At the ωB97X-D3(BJ) level, the RhF6 + Ga(CH3)3 → Rh(CH3)F5 + Ga(CH3)2F TS (ligand exchange, gas phase) (quartet path, step 1 of 2) shows a Ga-F distance (bond that the reaction forms) of 2.03 Å and a Ga-F Mayer bond order (bond that the reaction forms) of 0.33.

At the ωB97X-D3(BJ) level, the IrF6 + Ga(CH3)3 → Ir(CH3)F5 + Ga(CH3)2F TS (ligand exchange, gas phase) (quartet path, step 2 of 2) shows a Ga-F distance (bond that the reaction forms) of 1.90 Å and a Ga-F Mayer bond order (bond that the reaction forms) of 0.54.